First-principles data

| Compound | Space group | System | Method | Remark | Result |
|---|---|---|---|---|---|
| the gas-phase dissociative ionization e⁻ + InMe(hfac) → InMe⁺ + hfac + 2 e⁻ | - | hfac: hexafluoroacetylacetonato | B2GP-PLYP-D3(BJ)//ωB97X-D3(BJ) | not checked against measurements | thermochemical onset at 0 K 10.20 eV |
| half-Heusler MgNiBi | F-43m | - | r2SCAN (VASP) | not checked against measurements | AFS (sum of spin-up and spin-down) 27.3 Å⁻²; Fermi velocity averaged over the Fermi surface 7.37 ×10⁵ m/s; density of states at the Fermi level 0.475 states/(eV atom) |
| wz-GaN with a cation-site B concentration of 8.33% | - | stress-free, one quasi-random Ga44B4N48 cell, single domain | DFT-PBEsol | the same calculation in r2SCAN+rVV10 missed its lab check | piezoelectric strain coefficient d33 2.1 pm/V; piezoelectric strain coefficient d31 -1.2 pm/V; piezoelectric strain coefficient d15 -2.6 pm/V; thin-film piezoelectric coefficient d33,f along c, substrate-clamped 1.55 pm/V |
| MeSH adsorbed on a free monolayer of MoS2 | - | coverage 0.72 per nm², intact | r2SCAN+rVV10 | - | Q_Bader(adsorbate), net 0.04 e; adsorbate-induced shift of the vacuum level -0.17 eV |
| SiH2(NCO) + H channel of gas-phase SiH3(NCO) dissociation | - | - | CCSD(T)//ωB97X-D3(BJ) | not checked against measurements | BDE at 0 K 3.93 eV |
| unpassivated MgO(100) surface | - | etch step SOCl2(g) → Cl (on 1 Mg) + SOCl (on 2 Mg and 1 O) (SOCl2 breaking its S-Cl bond), 1.41 nm² cell | transition-state theory on HSE06-D3(BJ)//r2SCAN+rVV10 | not checked against measurements; a lower path may exist | log10 of the reaction rate per free site in s⁻¹ from the gas phase at 1 Torr and 250 °C 1.2; log10 of the reaction rate per free site in s⁻¹ from the gas phase at 1 Torr and 600 °C 1.1; base-10 logarithm of the first-order rate constant in s⁻¹ for reaction of the adsorbed reactant at 25 °C -0.4; base-10 logarithm of the first-order rate constant in s⁻¹ for reaction of the adsorbed reactant at 250 °C 5.0; base-10 logarithm of the first-order rate constant in s⁻¹ for reaction of the adsorbed reactant at 600 °C 7.9 |
| Si-Si bond cleavage in SiH(SiH3)2-SiH3 (a cluster model of silicon) by F⁻ in aqueous solution | - | 3 further explicit waters, etchant at 1 mol/L, an alternative to the lowest path found, direct path with no adduct | DLPNO-CCSD(T)/CBS//B3LYP-D4 plus ωB97M-V/SMD solvation | this method missed its lab check | maximum Gibbs energy rise from the reactants or any minimum to a later transition state at 25 °C 129.5 kJ mol⁻¹ |
| Hf(0001)/w-Al0.75Sc0.25N(0001)/Hf(0001) junction in short circuit | - | 8 cation planes thick, ordered alloy with zigzag chains of the rarer cation, hcp Hf strained to fit the film, single domain | LDA on r2SCAN+rVV10 geometries | the same calculation in r2SCAN+rVV10 missed its lab check; an interface reacted; includes any change in the interface's bonding | ΔφBn on switching P from pointing toward the electrode to pointing away from it -0.69 eV |
| pristine amorphous InGaZnO4 | - | reaction SiH2Cl2 → SiH2Cl* + Cl* (dissociative adsorption), 1.16 nm² cell | HSE06-D3(BJ)//r2SCAN+rVV10 | not checked against measurements; one patch of a glass that a learned potential made | final-state energy referenced to the separated reactants -2.79 eV; reaction energy (from the separated reactants to the product, at the best site found) -3.07 eV |
| the gas-phase dissociative ionization e⁻ + Mo(OH)3 → Mo(OH)2⁺ + OH + 2 e⁻ | - | - | r2SCAN-D4//ωB97X-D3(BJ) | not checked against measurements | thermochemical onset at 0 K 11.42 eV |
| GaN | P63mc | inclusion of four cubically stacked layers on (0001), both faces together, repeated every 57 Å | TASK on r2SCAN geometries | not checked against measurements | calculated decrease in band gap 0.215 eV; ΔEv relative to the perfect crystal 0.109 eV; ΔEc relative to the perfect crystal (positive = higher in energy) -0.107 eV |
| C interstitial near the SiO2/4H-SiC(1-100) interface | - | 0.1 Å into the amorphous SiO2 from interface 1, bonded to 1 C + 1 O + 1 Si at charge +2, bonded to 1 C + 3 Si at charge -2 | DFT (r2SCAN) | one site in one model; one charge is only metastable; the same calculation in HSE06 missed its lab check | -1/-2 trap level above the valence band edge of 4H-SiC 3.00 eV |
| the gas-phase dissociative ionization e⁻ + Ti(NH2)3 → Ti(NH2)2⁺ + NH2 + 2 e⁻ | - | - | B2GP-PLYP-D3(BJ)//ωB97X-D3(BJ) | not checked against measurements | thermochemical onset at 0 K 10.43 eV |
| gaseous TaF(NH2) | - | name: amidofluorotantalum | ωB97X-D3(BJ) | a ground state's spin is unsure | R_Ta–F 1.876 Å; R_Ta–N 1.948 Å; angle subtended at Ta by F and N 144 ° |
| Pca2_1 ZrO2(001) ferroelectric capacitor with Si-terminated NiSi2(001) electrodes under short-circuit boundary conditions | - | 8 cation planes thick, fluorite-type NiSi2 strained to fit the film, abrupt single-domain model, polarization counted from cubic fluorite | r2SCAN+rVV10 | not checked against measurements | average out-of-plane polar displacement of cations relative to anions in the bulk 0.29 Å |
| the reaction Ni(CO)2* → Ni(CO)* + CO* on Ni/Si-terminated NiSi(111) | - | - | optB88-vdW//rev-vdW-DF2 | the same calculation in rev-vdW-DF2 missed its lab check; no saddle was found on the path | E_max(proposed path) − E(adsorbed reactant) 0.18 eV |
| adsorbed HCOO on Rh(211) | - | - | optB88-vdW//rev-vdW-DF2 | the same calculation in rev-vdW-DF2 missed its lab check | ΔE_form with H2O, CH4 and H2 gases as the energy reference 0.56 eV |
| gallium(III) arsenide (GaAs) | F-43m, #216 | under a constant hydrostatic pressure of 4 GPa, in tension along [111], other stresses relaxed, stress and strain counted from the hydrostatic state | DFT (r2SCAN) | on a k-mesh that may miss the band edges | calculated band gap at 0% tensile strain 1.31 eV; calculated band gap at 1% tensile strain 1.22 eV; calculated band gap at 2.5% tensile strain 1.06 eV; calculated band gap at 5% tensile strain 0.75 eV; calculated band gap at 7.5% tensile strain 0.42 eV; calculated band gap at 10% tensile strain 0.00 eV |
| TiN (100), bare | - | inhibitor layer of imidazole (bound by imidazole → C3H3N2* + ½ H2), 1.78 nm² cell | rev-vdW-DF2//r2SCAN+rVV10 | r2SCAN+rVV10 missed its lab check on layers' densities and losses | differential reaction energy per molecule between coverages of 0 and 0.6 nm⁻² -1.05 eV; differential reaction energy per molecule between coverages of 0.6 and 1.1 nm⁻² -1.08 eV; differential reaction energy per molecule between coverages of 1.1 and 1.7 nm⁻² -1.09 eV; differential reaction energy per molecule between coverages of 1.7 and 2.2 nm⁻² -0.91 eV; differential reaction energy per molecule between coverages of 2.2 and 3.4 nm⁻² -0.71 eV; differential reaction energy per molecule between coverages of 3.4 and 3.9 nm⁻² -0.77 eV |
| isolated slab with 6 metal-atom layers built from bulk non-polar Pbcn Hf0.5Zr0.5O2 in the (100) orientation | - | indexed on a 4.9 × 5.7 × 5.2 Å cell, Hf and Zr in alternate planes, bare | LDA on r2SCAN+rVV10 geometries | not checked against measurements | γ_surf (mean of both faces) 2.06 J/m²; relative energy with the bulk monoclinic (P21/c) phase set to zero 829.6 meV per cation; bulk energy difference ΔE, parent phase minus monoclinic (P21/c) phase 194.4 meV per cation; magnitude of the vacuum potential step across the slab 0.00 eV |
| dissociative electron capture by gaseous SnFCl2 to give SnCl2⁻ and atomic fluorine | - | - | B2GP-PLYP-D3(BJ)//ωB97X-D3(BJ) | not checked against measurements | thermochemical onset at 0 K 1.21 eV |
| SiH3OC(CH3)(CHC(CH3)(O))* → SiH2OC(CH3)(CHC(CH3)(O))* + H* on Ir(211) | - | - | rev-vdW-DF2 | this method missed its lab check; a lower, chelated state may have been missed; it probably has a faster way to split; the saddle is mainly another motion than the bond's breaking | reaction barrier measured from the adsorbed reactant 0.20 eV |
| zinc-blende GeSi | - | magnesium replacing silicon | DFT (r2SCAN) | this charge state isn't settled | Bader charge of the Mg atom in charge state 0 1.50 e |
| Cu(111) (clean surface) | - | O atom (bonded to C, and to Cu of the surface) of intact adsorbed tBuCOOH, coverage 1.14 per nm² | PBEsol ΔSCF on r2SCAN+rVV10 geometries | its lab check passed, but had no case like this | Fermi-referenced O 1s XPS binding energy calibrated to a single measured peak 532.08 eV |